DFT results

r2SCAN+rVV10 gives a shorted FeCAP made of (001)-oriented Pca21 HfO₂ and (111)-oriented, titanium-terminated TiN electrodes (6 cation planes thick, rock-salt TiN strained to fit the film, abrupt single-domain model, polarization counted from cubic fluorite, at the interface that the polarization points toward) (remark: not checked against measurements) a number of contacts from film O to electrode Ti, normalized by interface area of 12.7 per nm², a minimum O(film)–Ti(electrode) interatomic distance d_min of 1.98 angstrom, an avg. contact length, film O to electrode Ti of 2.12 angstrom, a number of contacts from film Hf to electrode Ti, normalized by interface area of 28.0 per nm², a minimum Hf(film)–Ti(electrode) interatomic distance d_min of 2.84 angstrom and an avg. contact length, film Hf to electrode Ti of 3.30 angstrom.